Simulation summary

compound & space group & system & functional & calculated band-gap energy [eV] \\
\hline
K5Cl3Br2 & C2/m & (100) surface, 19.9 Å film & HSE06@PBE & 5.08 \\
Sb4SeSTe4 & - & sheet & rSCAN & 0.94 \\